Computed values

formula	symmetry	theory	formation energy [eV/atom]
tetragonal Ta$_3$O$_7$	I-4m2	r²SCAN	-2.97